Within r2SCAN+rVV10, the etch step (*O)3SiF + HCl(g) → (*O)2SiClF + *OH (HCl breaking the Si-O back bond) on low quartz SiO2(10-10) with 7.6 vicinal silanols per square nanometre (1.31 nm² cell) is found to have a newly formed Si–Cl bond distance in the product state of 2.01 angstrom and a newly formed O–H bond distance in the product state of 0.97 angstrom.